Cs2PtBr2Cl2 (space group Pmm2) was studied in r2SCAN+rVV10, where its volume per atom equals 37.9 Å3/atom. Zr2As (space group P-62m, #189) was studied in DFT (r2SCAN), where its 450 nm reflectance equals 41 %, its 550 nm reflectance equals 62 %, its 633 nm reflectance equals 64 % and its 650 nm reflectance equals 65 %. Ti3Mo2Ir (space group Cmmm, #65) was studied in DFT (r2SCAN), where its computed band gap equals 0.00 eV. Ti5WGa4 (space group P4/mmm, #123) was studied in DFT (r2SCAN), where its interband imaginary permittivity ε″ at 3 eV equals 17 and its interband imaginary permittivity ε″ at 5 eV equals 12. Within r2SCAN+rVV10, XeF2 (space group I4/mmm, #139) is found to have an atomisation energy per atom including spin-orbit effects of 1.31 eV atom⁻¹. β-LaSc3(BO3)4 was studied in DFT (r2SCAN), where its occupation n_5d per La atom equals 1.0, its La 5d-band center vs. VBM (occupied states) equals -3.12 eV, its occupation n_4f per La atom equals 0.2, its La 4f-band center vs. VBM (occupied states) equals -2.20 eV, its occupation n_3d per Sc atom equals 1.1 and its Sc 3d-band center vs. VBM (occupied states) equals -3.27 eV. Within r2SCAN+rVV10, Cs2PaIBr5 (space group I4mm) is found to have an avg. Bader charge (Cs) of 0.86 e, an avg. Bader charge (Pa) of 2.26 e, an avg. Bader charge (I) of -0.62 e and an avg. Bader charge (Br) of -0.67 e. Within r2SCAN+U, Ra2ZnPuO6 (space group Immm, #71) is found to have a magnitude of ms(Pu) with SOC of 1.90 Bohr magnetons.